Computed values

compound  space group  case  method  remark  result
RhTa  #123  (101) surface, thickness t = 4.6 Å  PBEsol  -  density of states N(E) averaged over approximately EF ± 0.2 eV 1.237 states/eV per atom
C14 Co₂Ta  #194  -  HSE06  -  density of states N(E) averaged over approximately EF ± 0.4 eV 0.511 states/eV per atom; spin polarisation near the Fermi level -0.54 %; highest spin moment of any atom 2.130 μB
LaPtAuAl2  -  (100) film, about 9 Å thick (on the ordered crystal's own axes), with Cd for the outermost Al  HSEsol  -  density of states N(E) averaged over approximately EF ± 0.2 eV 0.504 states/eV per atom
CdCs₂GeTe₄  #121  (100) surface, thickness t = 9.0 Å  r2SCAN+D3(BJ)  -  electron affinity (EA) 3.75 eV
As₃B₅InP₃  #8  -  TPSS  -  density of states N(E) averaged over approximately EF ± 0.4 eV 0.114 states/eV per atom
Al₂Ga₁₁MgN₄P₁₀  #1  -  TM  -  calculated largest gap near EF 0.743 eV; calculated energy separation between the highest filled and lowest empty states 0.000 eV
wurtzite-derived zinc titanium nitride  -  (010) surface, thickness t = 13.0 Å  HSE06  -  E_vac − E_VBM 5.11 eV
Ti2PdCu2Zn2  R-3m  neutral Pd-on-Zn antisite, 28-atom cell, from the pure elements  r2SCAN+D3(BJ)  doubtful: it includes the strain energy of another functional's geometry  formation energy E_f -0.01 eV
Fe₂O₃Pr₂Se₂  #139  -  PBEsol+DMFT  -  largest screened d-shell local moment in the paramagnetic phase 3.745 μB; largest instantaneous d-shell moment m_inst 3.783 μB
Cu₂HgS₂Se₂Si  #42  (110) surface, thickness t = 5.6 Å  r2SCAN+SOC  doubtful: it includes the strain energy of another functional's geometry  surface energy σ 0.34 J/m^2
HfPtZn  #63  (100) surface, thickness t = 4.3 Å  PBEsol  doubtful  density of states N(E) averaged over approximately EF ± 0.2 eV 0.709 states/eV per atom
CaMg6Y  P4/mmm  Li substituting for Mg (site 1 of 2), 1 in 24  MS0  -  density of states N(E) averaged over approximately EF ± 0.4 eV 0.648 states/eV per atom
Co2C  Pnnm  -  HISS  -  density of states N(E) averaged over approximately EF ± 0.4 eV 0.463 states/eV per atom
NbRh2Al  -  (110) film, about 8 Å thick, with Cd for the outermost Al  HSE06  -  calculated band-gap energy 0.00 eV
MgHfZn2  Fm-3m  In substituting for Zn, 1 in 16  GAM  doubtful: it includes the strain energy of another functional's geometry  substitution energy 0.49 eV
Ge₂Ru₃Sc₃Si  #189  neutral Sc-site vacancy, 27-site supercell  r2SCAN  -  density of states N(E) averaged over approximately EF ± 0.4 eV 0.433 states/eV per atom
C₂Hf₄SbTe  #187  Si-for-C substitution, 1/8 substitution  HSE06  -  substitution energy 1.70 eV
Bi₂F₁₂Zn  -  O-for-F substitution (site 2 of 6) in a sheet, 2.78% O-doped  PBEsol  -  total spin moment per cell 1 μB; highest spin moment of any atom 0.821 μB
PPt₃Y  #6  As-for-P substitution, 1/6 substitution  r2SCAN+rVV10+SOC  doubtful: it includes the strain energy of another functional's geometry  substitution energy 1.00 eV
AlNaSe₂  #140  (100) surface, thickness t = 15.1 Å  mTASK  -  E_vac − E_VBM 6.61 eV
As₈B₂Ga₃In₃  #6  -  HSE06  -  calculated largest gap near EF 0.466 eV; calculated energy separation between the highest filled and lowest empty states 0.466 eV
Al₃FeNi₄  #65  -  r2SCAN  not the ground state; doubtful  transverse acoustic velocity vT in polycrystalline form 3.295 km/s; θD from elastic constants 484.5 K
antiperovskite Ca₃OSn  -  Ge-for-Sn substitution, 1/8 substitution  PBEsol  -  calculated energy separation between the highest filled and lowest empty states 0.000 eV
Sr2Sc2Bi2S  I4/mmm  -  PBEsol  -  enthalpy of formation -1.17 eV atom⁻¹
NiAs-type TiSe  P63/mmc  Pt substituting for Ti, 1 in 18  r2SCAN  -  unit-cell parameter a 3.501 Å; lattice parameter c 6.592 Å; mean distance between the dopant and its 6 nearest neighbours 2.634 Å; change in average atomic volume 2.004 %
NbSnY  #129  (100) surface, thickness t = 4.2 Å  HISS  doubtful  density of states N(E) averaged over approximately EF ± 0.2 eV 0.925 states/eV per atom
Nb3MoCo3  P6mm  -  PET-OMat-S (machine-learned potential)  -  V/N 14.4 Å³/atom
Al₃CuY₂  #194  (101̄0) surface, thickness t = 14.3 Å  r2SCAN  -  density of states N(E) averaged over approximately EF ± 0.2 eV 0.648 states/eV per atom
Al₂GaLa₅  #140  neutral Ga-site vacancy, relative to the pure elements, supercell of 32 atoms  PET-OMat-S (machine-learned potential)  -  formation energy E_f 1.88 eV
BaTiO3  Amm2  Ag substituting for Ti, 1 in 8  HSE06  doubtful: it includes the strain energy of another functional's geometry  substitution energy 12.63 eV
Ta2Ru  I4/mmm  (001) surface, 19.3 Å film  HISS+SOC  -  WF 4.22 eV
AlBGaN₃  #4  neutral Al-site vacancy, 36-site supercell  HSE06  -  calculated largest gap near EF 2.846 eV; calculated energy separation between the highest filled and lowest empty states 0.424 eV; total spin moment per cell 3 μB; highest spin moment of any atom 0.535 μB